formula & space group & system & functional & result \\
\hline
Nb$_{7}$Ta$_{5}$ & Cmmm, No. 65 & - & r2SCAN & length of lattice vector a 6.618 angstrom; cell length b 19.78 angstrom; c-axis length 3.304 angstrom \\
MgZn2-type Cd$_{2}$Yb(10$\bar{1}$0) surface & - & film thickness 10.2 Å & MACE-MPA-0 (machine-learned potential) & E$_{surf}$ 0.57 J m-2 \\
Sc$_{5}$GeS$_{4}$ & - & film, in (110) orientation,, approximately 12 Å thick, {210} in cubic notation & PBEsol & length of lattice vector a 5.202 angstrom; cell length b 11.66 angstrom; average nearest-neighbor distance 2.503 angstrom; thickness excluding van der Waals radii 10.71 angstrom \\
IrLaSbO & P4/nmm, No. 129 & neutral antimony-on-iridium antisite defect, 32-atom host supercell & r2SCAN+SOC & density of electronic states g(E) within roughly 0.4 eV on either side of the Fermi level 0.274 states/eV per atom \\